Calculated properties

According to r2SCAN, Ti₄VN₅ in C2/m has a formation energy per atom of -1.81 eV per atom.
According to r2SCAN, SiP2O7 in P63/m (no spin) has a formation energy per atom of -2.50 eV per atom.
According to r2SCAN, BaAg₂SiTe₄ in I4̄2m has a formation energy per atom of -0.63 eV per atom.
According to r2SCAN, W₃ReC₄ in Fmm2 has a formation energy per atom of -0.13 eV per atom.
According to PBEsol, Ca₄ScGa₂AlO₁₀ in P2₁/c has a formation energy per atom of -2.84 eV per atom.
According to r²SCAN+rVV10, Rb₂CdZn₅O₇ in Pmn2₁ has a formation energy per atom of -1.56 eV per atom.
According to r²SCAN+rVV10, K₃SbH₂ in P3₁ has a formation energy per atom of -0.43 eV per atom.
At the r²SCAN+rVV10 level, AuAsS₂ in R3̄ shows a formation energy per atom of -0.02 eV per atom.
At the r2SCAN level, Ti₉Au₂Si₂C₆ in R3̄m shows a formation energy per atom of -0.87 eV per atom.
At the r2SCAN level, Pd₃IrTe₄ in P3̄m1 shows a formation energy per atom of -0.27 eV per atom.
At the r2SCAN level, Ti2CN in Fd-3m shows a formation energy per atom of -1.50 eV per atom.
According to r2SCAN, MgB₁₆N₁₆ in P6̄m2 has a formation energy per atom of -1.27 eV per atom.
According to HSE06+D3, Cs₂LiCuTe₂ in Pccm has a formation energy per atom of -0.96 eV per atom.
At the r2SCAN level, PbO in Ibam shows a formation energy per atom of -1.24 eV per atom. Experimentally, PbO (litharge, P4/nmm) has a formation enthalpy of -217.3 kJ/mol (298 K).
According to r2SCAN, V₃Ni₁₀Cu₅Pb₂ in Amm2 has a formation energy per atom of -0.11 eV per atom.
At the r2SCAN level, RbBa₇Lu₄Bi₄O₂₄ in P4̄3m shows a formation energy per atom of -2.56 eV per atom.
According to r²SCAN+rVV10, NaAgF₄ in I4/mcm has a formation energy per atom of -1.93 eV per atom.
According to r2SCAN, MoSn₁₆Ge₈Si₇ in P4̄ has a formation energy per atom of 0.19 eV per atom.
At the HSEsol level, Ge5SeS4 in C2/m shows a formation energy per atom of -0.17 eV per atom.
At the HSEsol level, Na₄Mg₅Al₂SiP₈ in P1 shows a formation energy per atom of -0.67 eV per atom.
According to r²SCAN+rVV10, NaTi₅O₄ in P6₃/mmc has a formation energy per atom of -2.22 eV per atom.
At the r²SCAN+rVV10 level, SnSeS in Pnma shows a formation energy per atom of -0.41 eV per atom.
According to r2SCAN, HgZr₄N₃ in R3m has a formation energy per atom of -1.52 eV per atom.
At the PBEsol level, Au₆AlSe₂ in P2₁/m shows a formation energy per atom of -0.11 eV per atom.